Relaxed structures from a DFT study of a neutral B atom on Ga's site in clean GaN(11-20)

They can include metastable forms and reference structures, such as a clean host or a free molecule. Learned potentials proposed many of the starting structures, and made any amorphous part.

A slab (BGa63H16N64), relaxed in r2SCAN+rVV10 with the first 32 atoms held:
144
Lattice="11.0051 0 0 0 10.3482 0 0 0 25" pbc="T T F"
H 1.093 2.071 6
H 6.595 2.071 6
H 4.41 4.658 6
H 9.912 4.658 6
H 1.093 7.245 6
H 6.595 7.245 6
H 4.41 9.832 6
H 9.912 9.832 6
H 4.145 2.281 6.458
H 9.648 2.281 6.458
H 1.357 4.868 6.458
H 6.86 4.868 6.458
H 4.145 7.455 6.458
H 9.648 7.455 6.458
H 1.357 10.042 6.458
H 6.86 10.042 6.458
Ga 3.668 0 7.284
Ga 9.171 0 7.284
N 3.668 1.949 7.284
N 9.171 1.949 7.284
Ga 1.834 2.587 7.284
Ga 7.337 2.587 7.284
N 1.834 4.536 7.284
N 7.337 4.536 7.284
Ga 3.668 5.174 7.284
Ga 9.171 5.174 7.284
N 3.668 7.123 7.284
N 9.171 7.123 7.284
Ga 1.834 7.761 7.284
Ga 7.337 7.761 7.284
N 1.834 9.71 7.284
N 7.337 9.71 7.284
Ga 0.894 0.03 8.867
Ga 6.397 0.031 8.866
N 0.937 1.975 8.894
N 6.44 1.975 8.894
Ga 4.609 2.615 8.866
Ga 10.111 2.616 8.867
N 4.566 4.56 8.888
N 10.067 4.561 8.894
Ga 0.892 5.203 8.866
Ga 6.396 5.203 8.865
N 0.936 7.148 8.89
N 6.438 7.148 8.887
Ga 4.609 7.792 8.862
Ga 10.112 7.791 8.864
N 4.567 9.737 8.892
N 10.069 9.736 8.893
N 3.676 7.151 10.443
N 9.18 7.151 10.449
Ga 3.661 0.028 10.474
Ga 9.164 0.028 10.475
N 3.678 1.976 10.454
N 9.181 1.977 10.456
Ga 1.843 2.614 10.476
Ga 7.346 2.614 10.477
N 1.822 4.564 10.454
N 7.327 4.563 10.453
Ga 3.658 5.201 10.464
Ga 9.161 5.201 10.476
Ga 1.842 7.788 10.47
Ga 7.346 7.789 10.464
N 1.825 9.738 10.454
N 7.328 9.739 10.453
N 4.579 4.561 12.043
Ga 0.907 5.2 12.049
Ga 6.415 5.198 12.048
N 6.423 7.148 12.04
Ga 4.589 7.788 12.034
Ga 10.093 7.788 12.044
Ga 0.915 0.026 12.052
Ga 6.417 0.029 12.05
N 0.923 1.976 12.063
N 6.426 1.977 12.065
Ga 4.589 2.613 12.051
Ga 10.093 2.614 12.053
N 10.079 4.563 12.064
N 0.92 7.149 12.053
N 4.583 9.737 12.059
N 10.085 9.737 12.059
N 3.669 1.97 13.644
N 9.18 1.975 13.647
N 1.816 4.562 13.645
N 7.339 4.555 13.643
Ga 3.654 5.198 13.623
N 3.663 7.149 13.616
N 9.174 7.149 13.633
Ga 1.83 7.783 13.646
Ga 7.341 7.79 13.621
N 1.832 9.735 13.645
N 7.34 9.742 13.64
Ga 3.668 0.023 13.653
Ga 9.178 0.026 13.654
Ga 1.834 2.611 13.658
Ga 7.342 2.605 13.661
Ga 9.172 5.198 13.662
Ga 0.92 0.032 15.228
Ga 6.424 0.02 15.231
Ga 4.595 2.602 15.222
Ga 10.095 2.617 15.231
N 4.568 4.549 15.181
Ga 0.903 5.195 15.236
Ga 6.394 5.201 15.199
N 0.922 7.149 15.233
N 6.422 7.149 15.179
Ga 4.589 7.797 15.186
Ga 10.095 7.788 15.212
N 4.58 9.748 15.244
N 10.084 9.743 15.246
N 0.937 1.984 15.257
N 6.443 1.981 15.262
N 10.052 4.569 15.274
N 9.158 1.975 16.841
Ga 3.694 5.208 16.811
N 3.643 7.136 16.77
N 9.181 7.138 16.826
Ga 7.351 7.711 16.82
N 1.85 9.734 16.845
N 7.342 9.668 16.842
Ga 9.145 0.015 16.878
N 3.705 1.965 16.885
Ga 1.875 2.599 16.896
Ga 7.348 2.642 16.91
N 1.874 4.547 16.852
N 7.223 4.625 16.925
Ga 9.098 5.202 16.923
Ga 1.847 7.785 16.862
Ga 3.683 10.34 16.914
B 6.189 5.321 17.85
N 6.347 6.731 18.125
Ga 0.738 0.143 18.216
Ga 6.249 0.101 18.214
Ga 10.271 2.729 18.216
Ga 4.886 2.801 18.167
N 4.925 4.638 18.155
Ga 0.737 5.319 18.196
Ga 4.8 7.754 18.16
Ga 10.274 7.908 18.202
N 6.467 1.9 18.442
N 0.933 1.952 18.433
N 10.08 4.537 18.42
N 0.933 7.127 18.412
N 4.638 9.569 18.41
N 10.075 9.716 18.423

A slab (BGa63H16N64), relaxed in r2SCAN+rVV10 with the first 32 atoms held:
144
Lattice="11.0051 0 0 0 10.3482 0 0 0 25" pbc="T T F"
H 1.093 2.071 6
H 6.595 2.071 6
H 4.41 4.658 6
H 9.912 4.658 6
H 1.093 7.245 6
H 6.595 7.245 6
H 4.41 9.832 6
H 9.912 9.832 6
H 4.145 2.281 6.458
H 9.648 2.281 6.458
H 1.357 4.868 6.458
H 6.86 4.868 6.458
H 4.145 7.455 6.458
H 9.648 7.455 6.458
H 1.357 10.042 6.458
H 6.86 10.042 6.458
Ga 3.668 0 7.284
Ga 9.171 0 7.284
N 3.668 1.949 7.284
N 9.171 1.949 7.284
Ga 1.834 2.587 7.284
Ga 7.337 2.587 7.284
N 1.834 4.536 7.284
N 7.337 4.536 7.284
Ga 3.668 5.174 7.284
Ga 9.171 5.174 7.284
N 3.668 7.123 7.284
N 9.171 7.123 7.284
Ga 1.834 7.761 7.284
Ga 7.337 7.761 7.284
N 1.834 9.71 7.284
N 7.337 9.71 7.284
Ga 0.895 0.03 8.866
Ga 6.396 0.031 8.865
N 0.938 1.975 8.893
N 6.44 1.975 8.897
Ga 4.609 2.616 8.867
Ga 10.112 2.617 8.864
N 4.565 4.561 8.892
N 10.07 4.561 8.889
Ga 0.894 5.203 8.865
Ga 6.396 5.203 8.864
N 0.937 7.149 8.892
N 6.438 7.148 8.89
Ga 4.609 7.791 8.866
Ga 10.112 7.791 8.863
N 4.566 9.736 8.892
N 10.07 9.735 8.889
N 9.18 1.977 10.448
N 7.326 4.562 10.448
N 9.179 7.15 10.446
Ga 3.66 0.027 10.474
Ga 9.163 0.028 10.468
N 3.681 1.977 10.457
Ga 1.846 2.615 10.475
Ga 7.344 2.613 10.485
N 1.826 4.564 10.451
Ga 3.659 5.201 10.474
Ga 9.161 5.201 10.467
N 3.677 7.151 10.452
Ga 1.843 7.788 10.473
Ga 7.345 7.79 10.47
N 1.826 9.738 10.452
N 7.328 9.74 10.45
Ga 0.917 0.027 12.049
Ga 6.413 0.025 12.045
Ga 10.099 2.614 12.039
N 10.087 4.563 12.046
Ga 0.916 5.2 12.048
Ga 6.412 5.201 12.04
Ga 4.587 7.786 12.05
Ga 10.095 7.787 12.038
N 10.089 9.734 12.047
N 0.931 1.976 12.062
N 6.421 1.974 12.081
Ga 4.588 2.615 12.056
N 4.578 4.563 12.061
N 0.924 7.15 12.059
N 6.421 7.151 12.051
N 4.578 9.736 12.058
Ga 9.171 0.018 13.632
N 9.17 1.963 13.608
N 1.831 4.56 13.641
N 7.339 4.557 13.615
Ga 9.169 5.203 13.631
N 3.669 7.15 13.644
N 9.17 7.153 13.624
Ga 7.329 7.777 13.648
N 1.834 9.738 13.643
N 7.33 9.737 13.635
Ga 3.672 0.021 13.655
N 3.685 1.974 13.66
Ga 1.83 2.609 13.667
Ga 7.349 2.613 13.673
Ga 3.665 5.197 13.656
Ga 1.835 7.786 13.654
Ga 0.908 0.028 15.22
Ga 6.432 0.066 15.211
N 0.882 1.98 15.242
Ga 4.621 2.61 15.234
Ga 10.03 2.612 15.203
N 4.558 4.559 15.248
N 10.076 4.557 15.21
Ga 6.414 5.131 15.208
Ga 0.904 5.201 15.217
N 6.425 7.095 15.22
N 0.926 7.155 15.241
Ga 4.6 7.781 15.223
Ga 10.088 7.783 15.207
N 4.593 9.747 15.239
N 10.073 9.746 15.23
N 6.535 2.052 15.364
Ga 9.097 0.064 16.823
N 3.636 1.956 16.828
N 8.88 2.04 16.755
B 7.333 2.584 16.757
N 7.33 4.272 16.767
N 1.819 4.559 16.843
Ga 9.099 5.12 16.825
N 9.148 7.078 16.785
Ga 7.354 7.743 16.829
N 1.834 9.725 16.847
N 7.342 9.669 16.769
Ga 3.659 0.011 16.883
Ga 1.805 2.613 16.879
Ga 3.643 5.204 16.897
N 3.673 7.157 16.856
Ga 1.841 7.775 16.892
N 6.576 2.04 18.003
Ga 6.308 0.215 18.081
Ga 10.078 2.718 18.14
Ga 4.85 2.75 18.069
Ga 6.291 5.204 18.136
Ga 0.669 0.135 18.173
Ga 0.67 5.301 18.197
Ga 4.839 7.905 18.203
Ga 10.212 7.888 18.166
N 0.757 1.953 18.334
N 4.588 4.521 18.422
N 10.004 4.532 18.399
N 6.464 7.024 18.355
N 0.874 7.115 18.409
N 4.674 9.738 18.398
N 10.007 9.706 18.362

A slab (BGa63H16N64), relaxed in r2SCAN+rVV10 with the first 32 atoms held:
144
Lattice="11.0051 0 0 0 10.3482 0 0 0 25" pbc="T T F"
H 1.093 2.071 6
H 6.595 2.071 6
H 4.41 4.658 6
H 9.912 4.658 6
H 1.093 7.245 6
H 6.595 7.245 6
H 4.41 9.832 6
H 9.912 9.832 6
H 4.145 2.281 6.458
H 9.648 2.281 6.458
H 1.357 4.868 6.458
H 6.86 4.868 6.458
H 4.145 7.455 6.458
H 9.648 7.455 6.458
H 1.357 10.042 6.458
H 6.86 10.042 6.458
Ga 3.668 0 7.284
Ga 9.171 0 7.284
N 3.668 1.949 7.284
N 9.171 1.949 7.284
Ga 1.834 2.587 7.284
Ga 7.337 2.587 7.284
N 1.834 4.536 7.284
N 7.337 4.536 7.284
Ga 3.668 5.174 7.284
Ga 9.171 5.174 7.284
N 3.668 7.123 7.284
N 9.171 7.123 7.284
Ga 1.834 7.761 7.284
Ga 7.337 7.761 7.284
N 1.834 9.71 7.284
N 7.337 9.71 7.284
Ga 0.894 0.03 8.863
Ga 6.397 0.031 8.865
N 0.936 1.975 8.89
N 6.441 1.978 8.894
Ga 4.609 2.618 8.863
Ga 10.111 2.617 8.862
N 4.566 4.562 8.892
N 10.064 4.562 8.895
Ga 0.891 5.203 8.866
Ga 6.399 5.2 8.883
N 0.936 7.147 8.889
N 6.441 7.145 8.891
Ga 4.611 7.789 8.862
Ga 10.112 7.79 8.862
N 4.569 9.734 8.889
N 10.07 9.735 8.888
N 3.675 1.975 10.446
N 9.182 1.976 10.445
N 3.676 7.151 10.445
N 9.181 7.151 10.446
N 1.826 9.737 10.447
N 7.331 9.739 10.449
Ga 3.66 0.027 10.467
Ga 9.165 0.027 10.466
Ga 1.841 2.616 10.469
Ga 7.349 2.614 10.477
N 1.816 4.565 10.455
N 7.327 4.565 10.493
Ga 3.656 5.202 10.471
Ga 9.162 5.203 10.48
Ga 1.842 7.787 10.468
Ga 7.347 7.787 10.47
Ga 0.916 0.028 12.042
Ga 6.425 0.02 12.05
Ga 4.595 2.606 12.036
Ga 10.087 2.614 12.041
N 4.584 4.55 12.039
N 6.419 7.143 12.041
Ga 4.593 7.792 12.033
Ga 10.092 7.786 12.039
N 4.588 9.741 12.047
N 10.087 9.737 12.049
N 0.921 1.98 12.055
N 6.434 1.982 12.065
N 10.061 4.564 12.079
Ga 0.915 5.197 12.061
Ga 6.402 5.201 12.1
N 0.922 7.146 12.052
Ga 3.687 0.017 13.648
Ga 9.154 0.018 13.631
N 3.691 1.98 13.641
N 9.144 1.981 13.617
Ga 1.855 2.61 13.638
N 1.892 4.561 13.637
N 3.678 7.14 13.616
N 9.174 7.14 13.621
Ga 1.851 7.784 13.634
N 1.849 9.736 13.623
N 7.334 9.673 13.628
Ga 7.314 2.662 13.665
Ga 3.745 5.199 13.652
Ga 9.114 5.199 13.669
Ga 7.323 7.708 13.655
N 7.205 4.646 13.828
Ga 0.922 0.024 15.195
Ga 6.416 -0.001 15.181
N 6.427 1.928 15.196
N 0.932 1.973 15.213
Ga 10.102 2.605 15.178
Ga 4.65 2.665 15.188
N 4.85 4.649 15.198
N 10.102 4.553 15.19
Ga 0.928 5.203 15.182
B 6.421 5.197 15.164
N 6.428 6.867 15.192
N 0.938 7.154 15.216
Ga 4.632 7.705 15.195
Ga 10.107 7.792 15.183
N 4.6 9.675 15.215
N 10.089 9.743 15.206
N 7.227 4.626 16.509
Ga 3.677 0.011 16.834
Ga 9.144 0.012 16.828
N 3.687 1.972 16.779
N 9.144 1.968 16.775
Ga 1.863 2.606 16.838
Ga 7.334 2.653 16.761
N 1.877 4.554 16.78
Ga 3.712 5.194 16.818
Ga 9.101 5.193 16.752
N 3.681 7.137 16.816
N 9.175 7.133 16.777
Ga 7.345 7.712 16.793
N 1.851 9.729 16.812
N 7.339 9.673 16.772
Ga 1.862 7.779 16.853
Ga 6.233 5.314 18.039
Ga 6.274 0.151 18.144
Ga 10.244 2.728 18.146
Ga 0.71 5.31 18.126
Ga 0.733 0.149 18.173
Ga 4.781 2.723 18.169
Ga 4.795 7.91 18.183
Ga 10.257 7.897 18.165
N 6.465 1.972 18.336
N 10.027 4.541 18.305
N 0.913 1.964 18.374
N 4.594 4.531 18.377
N 0.917 7.113 18.38
N 6.452 7.104 18.366
N 4.606 9.726 18.388
N 10.072 9.711 18.373

A slab (BGa63H16N64), relaxed in r2SCAN+rVV10 with the first 32 atoms held:
144
Lattice="11.0051 0 0 0 10.3482 0 0 0 25" pbc="T T F"
H 1.093 2.071 6
H 6.595 2.071 6
H 4.41 4.658 6
H 9.912 4.658 6
H 1.093 7.245 6
H 6.595 7.245 6
H 4.41 9.832 6
H 9.912 9.832 6
H 4.145 2.281 6.458
H 9.648 2.281 6.458
H 1.357 4.868 6.458
H 6.86 4.868 6.458
H 4.145 7.455 6.458
H 9.648 7.455 6.458
H 1.357 10.042 6.458
H 6.86 10.042 6.458
Ga 3.668 0 7.284
Ga 9.171 0 7.284
N 3.668 1.949 7.284
N 9.171 1.949 7.284
Ga 1.834 2.587 7.284
Ga 7.337 2.587 7.284
N 1.834 4.536 7.284
N 7.337 4.536 7.284
Ga 3.668 5.174 7.284
Ga 9.171 5.174 7.284
N 3.668 7.123 7.284
N 9.171 7.123 7.284
Ga 1.834 7.761 7.284
Ga 7.337 7.761 7.284
N 1.834 9.71 7.284
N 7.337 9.71 7.284
Ga 0.896 0.032 8.862
Ga 6.395 0.031 8.868
N 0.944 1.975 8.895
N 6.442 1.978 8.925
Ga 4.61 2.617 8.87
Ga 10.114 2.617 8.864
N 4.566 4.561 8.887
N 10.071 4.561 8.886
Ga 0.895 5.202 8.862
Ga 6.395 5.202 8.864
N 0.936 7.148 8.888
N 6.438 7.149 8.89
Ga 4.609 7.791 8.861
Ga 10.113 7.791 8.86
N 4.566 9.736 8.887
N 10.071 9.734 8.887
N 9.175 1.966 10.434
N 1.827 4.561 10.445
N 7.332 4.556 10.438
N 3.677 7.152 10.445
N 9.174 7.156 10.44
N 1.828 9.743 10.448
Ga 3.667 0.028 10.469
Ga 9.158 0.021 10.461
N 3.701 1.979 10.474
Ga 1.841 2.612 10.485
Ga 7.356 2.614 10.523
Ga 3.661 5.2 10.466
Ga 9.159 5.206 10.458
Ga 1.843 7.791 10.466
Ga 7.337 7.783 10.476
N 7.318 9.746 10.46
Ga 0.896 0.028 12.033
Ga 10.015 2.613 12.049
N 4.581 4.555 12.042
N 10.076 4.555 12.034
Ga 0.899 5.2 12.029
N 6.428 7.09 12.048
N 0.908 7.15 12.039
Ga 4.609 7.782 12.03
Ga 10.076 7.783 12.043
N 4.611 9.744 12.04
Ga 6.44 0.076 12.066
N 0.864 1.977 12.053
Ga 4.643 2.614 12.07
Ga 6.431 5.125 12.054
N 10.066 9.744 12.058
N 6.549 2.058 12.252
Ga 3.666 0.018 13.618
Ga 9.112 0.073 13.618
N 3.65 1.965 13.599
N 8.898 2.055 13.603
Ga 1.819 2.614 13.615
B 7.327 2.604 13.606
N 7.332 4.282 13.604
N 1.829 4.563 13.609
Ga 9.126 5.123 13.62
Ga 3.661 5.203 13.62
N 9.149 7.089 13.61
N 3.667 7.154 13.61
Ga 1.831 7.785 13.622
Ga 7.335 7.76 13.617
N 1.834 9.733 13.608
N 7.335 9.689 13.601
N 6.556 2.062 14.947
Ga 6.44 0.078 15.124
Ga 4.644 2.616 15.114
Ga 10.014 2.614 15.146
Ga 6.429 5.126 15.142
Ga 0.892 0.028 15.169
N 0.865 1.979 15.17
N 4.576 4.558 15.195
N 10.068 4.558 15.205
Ga 0.894 5.202 15.177
N 6.433 7.091 15.183
N 0.912 7.154 15.201
Ga 4.612 7.784 15.176
Ga 10.076 7.783 15.167
N 4.606 9.75 15.195
N 10.058 9.747 15.178
N 3.676 1.97 16.722
Ga 7.365 2.613 16.717
N 7.334 9.727 16.746
Ga 3.654 0.023 16.813
Ga 9.152 0.015 16.825
N 9.169 1.957 16.782
Ga 1.842 2.608 16.788
N 1.833 4.554 16.78
N 7.342 4.551 16.779
Ga 3.65 5.198 16.819
Ga 9.154 5.199 16.836
N 3.666 7.146 16.782
N 9.167 7.145 16.791
Ga 1.846 7.784 16.826
Ga 7.345 7.771 16.806
N 1.834 9.732 16.776
Ga 6.23 0.137 18.113
Ga 4.757 2.744 18.106
Ga 10.271 2.733 18.144
Ga 6.236 5.317 18.145
Ga 0.739 0.15 18.155
N 6.418 1.951 18.236
Ga 0.74 5.316 18.164
Ga 4.761 7.908 18.163
Ga 10.27 7.906 18.165
N 0.94 1.96 18.35
N 4.566 4.546 18.37
N 10.077 4.541 18.378
N 0.931 7.128 18.377
N 6.429 7.129 18.361
N 4.565 9.72 18.371
N 10.078 9.717 18.371

A slab (BGa63H16N64), relaxed in r2SCAN+rVV10 with the first 32 atoms held:
144
Lattice="11.0051 0 0 0 10.3482 0 0 0 25" pbc="T T F"
H 1.093 2.071 6
H 6.595 2.071 6
H 4.41 4.658 6
H 9.912 4.658 6
H 1.093 7.245 6
H 6.595 7.245 6
H 4.41 9.832 6
H 9.912 9.832 6
H 4.145 2.281 6.458
H 9.648 2.281 6.458
H 1.357 4.868 6.458
H 6.86 4.868 6.458
H 4.145 7.455 6.458
H 9.648 7.455 6.458
H 1.357 10.042 6.458
H 6.86 10.042 6.458
Ga 3.668 0 7.284
Ga 9.171 0 7.284
N 3.668 1.949 7.284
N 9.171 1.949 7.284
Ga 1.834 2.587 7.284
Ga 7.337 2.587 7.284
N 1.834 4.536 7.284
N 7.337 4.536 7.284
Ga 3.668 5.174 7.284
Ga 9.171 5.174 7.284
N 3.668 7.123 7.284
N 9.171 7.123 7.284
Ga 1.834 7.761 7.284
Ga 7.337 7.761 7.284
N 1.834 9.71 7.284
N 7.337 9.71 7.284
Ga 0.895 0.033 8.861
Ga 6.407 0.026 8.87
N 0.935 1.98 8.89
N 6.453 1.986 8.901
Ga 4.617 2.61 8.856
Ga 10.105 2.618 8.864
N 4.577 4.549 8.874
N 10.042 4.564 8.912
Ga 0.896 5.199 8.875
Ga 6.393 5.2 8.908
N 0.936 7.144 8.887
N 6.438 7.137 8.878
Ga 4.616 7.794 8.852
Ga 10.111 7.788 8.86
N 4.575 9.74 8.883
N 10.071 9.736 8.888
N 9.153 1.984 10.436
N 1.884 4.565 10.447
N 3.687 7.143 10.429
N 9.181 7.142 10.438
N 1.842 9.738 10.434
N 7.326 9.677 10.443
Ga 3.679 0.022 10.47
Ga 9.145 0.022 10.457
N 3.699 1.984 10.454
Ga 1.863 2.615 10.46
Ga 7.325 2.664 10.494
Ga 3.741 5.202 10.474
Ga 9.112 5.202 10.498
Ga 7.333 7.711 10.48
Ga 1.859 7.787 10.455
N 7.207 4.646 10.651
Ga 0.919 0.026 12.02
Ga 6.42 0.001 12.016
N 6.427 1.928 12.023
N 0.924 1.972 12.029
Ga 10.097 2.607 12.016
Ga 4.652 2.664 12.017
N 4.859 4.645 12.022
N 10.107 4.552 12.021
Ga 0.931 5.203 12.014
B 6.424 5.197 12.012
N 6.427 6.868 12.022
N 0.927 7.151 12.03
Ga 4.635 7.711 12.018
Ga 10.101 7.792 12.017
N 4.608 9.676 12.03
N 10.091 9.74 12.029
N 7.215 4.642 13.358
Ga 3.687 0.019 13.598
Ga 9.155 0.019 13.608
N 3.692 1.982 13.576
N 9.147 1.982 13.593
Ga 1.855 2.612 13.604
Ga 7.317 2.659 13.559
N 1.892 4.562 13.575
Ga 3.745 5.199 13.579
Ga 9.122 5.198 13.552
N 3.68 7.141 13.603
N 9.175 7.141 13.592
Ga 7.326 7.71 13.574
Ga 1.852 7.785 13.611
N 1.85 9.736 13.602
N 7.335 9.676 13.583
Ga 6.425 0.021 15.149
N 10.061 4.568 15.14
Ga 0.918 5.2 15.138
Ga 6.402 5.203 15.076
Ga 0.918 0.03 15.171
N 0.931 1.984 15.185
N 6.441 1.985 15.157
Ga 4.597 2.607 15.167
Ga 10.093 2.615 15.156
N 4.581 4.555 15.188
N 6.427 7.146 15.183
N 0.932 7.15 15.19
Ga 4.596 7.794 15.174
Ga 10.098 7.787 15.162
N 4.583 9.745 15.196
N 10.084 9.741 15.187
N 7.341 4.554 16.693
Ga 3.658 0.019 16.829
Ga 9.162 0.02 16.819
N 3.669 1.965 16.78
N 9.175 1.965 16.771
Ga 1.85 2.61 16.821
Ga 7.359 2.608 16.79
N 1.829 4.556 16.765
Ga 3.651 5.196 16.809
Ga 9.157 5.197 16.785
N 3.67 7.144 16.785
N 9.176 7.143 16.772
Ga 1.851 7.782 16.826
Ga 7.359 7.782 16.804
N 1.838 9.729 16.788
N 7.344 9.73 16.768
Ga 6.25 0.149 18.146
Ga 4.774 2.736 18.148
Ga 10.265 2.734 18.148
Ga 0.729 5.322 18.141
Ga 6.25 5.316 18.091
Ga 0.737 0.147 18.163
Ga 4.78 7.901 18.159
Ga 10.267 7.905 18.156
N 6.443 1.961 18.345
N 4.585 4.546 18.349
N 10.065 4.545 18.34
N 6.447 7.119 18.35
N 0.928 1.959 18.369
N 0.929 7.128 18.372
N 4.587 9.713 18.372
N 10.075 9.716 18.371
